Calculated properties

cadmium silicon phosphide (space group Pca2_1) by HSEsol → average volume per atom 20.8 Å³ per atom
ScNb2N3 (space group R-3m) by DFT-r2SCAN → elastic shear modulus 210 GPa, Young's modulus of elasticity 509 GPa
(100) Si16BC14N surface (space group Pmm2) by DFT-r2SCAN → surface energy per unit area 3.16 J m⁻²
Ti5Ag2C3 (space group R-3m) by DFT-PBEsol → formation energy from the elements -0.61 eV atom⁻¹
(210) Cs2LiBiO3 surface (space group P2_13) by DFT-r2SCAN → surface energy per unit area 0.31 J m⁻²
(110) SmHgW2O8 surface (space group P-1) by r2SCAN+rVV10 → surface energy per unit area 0.83 J m⁻²
CuZnTiO4 (space group Imma) by DFT-r2SCAN → average volume per atom 10.8 Å³ per atom
Cu3TaSe4 (space group P-43m), temperature: 300 by Boltzmann equation in PET-MAD, on a structure that the potential relaxed and DFT didn't → mean phonon thermal conductivity κ_ph at 300 K from the Peierls-Boltzmann equation with a learned interatomic potential 5.97 W m⁻¹ K⁻¹, maximum directional lattice thermal conductivity κ_lat at T = 300 K (BTE with MLIP force constants) 5.97 W m⁻¹ K⁻¹, lattice thermal conductivity along the least conductive direction at 300 K (BTE, machine-learned potential) 5.97 W m⁻¹ K⁻¹, lattice thermal conductivity anisotropy ratio κ_max/κ_min at 300 K (BTE, machine-learned potential) 1.00, average lattice thermal conductivity without isotope scattering at 300 K from the Boltzmann transport equation with a machine-learned interatomic potential 6.02 W m⁻¹ K⁻¹, MLIP-BTE average phonon linewidth normalized by frequency at 300 K 2.57 %
Rb4Hf2(O2)F10 (space group C2/m) by r2SCAN+rVV10 → incompressibility 48 GPa
PdPtS2 (space group P4_2/m) by DFT-HSE06 → 300 K lattice thermal conductivity (LTC) along a from the Peierls–Boltzmann equation using HSE06 30.28 W m⁻¹ K⁻¹, phononic thermal conductivity κ_ph parallel to the crystallographic b axis at 300 K from the BTE at the HSE06 level 30.28 W m⁻¹ K⁻¹, lattice part of the thermal conductivity parallel to c at 300 K (Boltzmann transport theory, HSE06 hybrid DFT) 32.22 W m⁻¹ K⁻¹, Λ_50 at 300 K (phonon BTE, HSE06) 194.5 nm, isotropic average of κ_l at 300 K in the absence of isotopic disorder (HSE06 Boltzmann transport calculation) 34.52 W m⁻¹ K⁻¹, four-phonon scattering rate normalized to the total rate for heat-carrying phonons at 300 K (BTE at the HSE06 level) 12.0 %
AgCu2TaTe4 (space group P-42m), temperature: 300 by derived from AMSET without the carriers' screening of phonons (r2SCAN's bands fitted to HSE06's, with spin-orbit coupling), and from the phonons' Boltzmann equation (r2SCAN) → dimensionless figure of merit at 600 K, optimised over electron concentration, with the phonon thermal conductivity scaled from 300 K 0.65
ordered SrSnV2W0.5Mo0.5O11 (space group P1) by DFT-r2SCAN → formation energy from the elements -2.48 eV atom⁻¹
Li5Cu3Ti3GeO12 (space group P-1) by r2SCAN+U (remark: without LO-TO splitting) → maximum zone-center phonon frequency (no LO-TO splitting) 761 cm^-1
(01-1) Sc4Ti3O12 surface (space group P-1) by DFT-r2SCAN → surface energy per unit area 0.94 J m⁻²
Sr4PtBi2 (space group I-42d) by r2SCAN+rVV10 → theoretical VBM–CBM gap 0.73 eV
ScZrN2 (space group I4_1/amd) by DFT-r2SCAN → net magnetization 0.00 Bohr magnetons per atom